Calculations on the dissociative step H$_2$* → 2 H* on the Ru(0001) slab precovered to 1.9 hfac nm⁻² (1.59 nm² cell, hfac: hexafluoroacetylacetonate) with harmonic transition-state theory on rev-vdW-DF2 (remark: this method missed its lab check on clean surfaces' barriers) yield a log10 of the forward rate constant in s⁻¹ at 200 °C of 13.0, a log10 of the forward rate constant in s⁻¹ at 300 °C of 13.1, a log10 of the forward rate constant in s⁻¹ at 400 °C of 13.1, a log10 of the reverse rate constant in s⁻¹ at 300 °C, per site at unit coverages of 5.7 and a log10 of the reactive sticking probability at 300 °C, assuming no blocking by the layer of 0.0.
Calculations on originally adsorbate-free amorphous InGaZnO$_4$ following an uptake of 7.7 HBr per nm² (simulation cell with a 1.16 nm² cross-section parallel to the surface) with r2SCAN+rVV10 (remark: a rebuilt layer, which a real surface needn't reach; from a provisional projection; one patch of a glass that a learned potential made) yield an average ICOHP of the Br-In bonds for added Br coordinated to 1 In of -5.18 eV and an average covalent bond order ICOBI between Br and In for newly added Br bonded to 1 In of 0.80.
With rev-vdW-DF2//r2SCAN+rVV10, we obtain for the removal of one surface atom as GaBr(g) on Br adsorbed on clean GaAs(110), coverage 3.0 nm⁻² (simulation cell with a 1.35 nm² cross-section parallel to the surface) (remark: not checked against measurements; a rebuilt layer, which a real surface needn't reach; an upper bound) a ΔE$_{removal}$ at the most favorable site found, with any ligands drawn from the surface of 2.25 eV.
Calculations on AlH(CH$_3$)$_2$* → AlH(CH$_3$)* + CH$_3$* on the (110) face of RhAl, Al/Rh-terminated, with 5.9 Cl nm⁻² preadsorbed (1.01 nm² of surface per periodic cell) with optB88-vdW//rev-vdW-DF2 (remark: this method puts whole depositions too far uphill; a bond is so stretched that an adsorbate may be little more than its pieces; the layer rearranges into a higher form than its reference, and a lower one may exist; it may split as it lands) yield a ΔE of reaction with adsorbates at infinite separation of -0.09 eV.